Computed values

HSE06 with spin-orbit coupling run on AuBiKRb (Ama2) finished: direct–fundamental bandgap difference ΔEg in HSE06 with SOC = 0.25 eV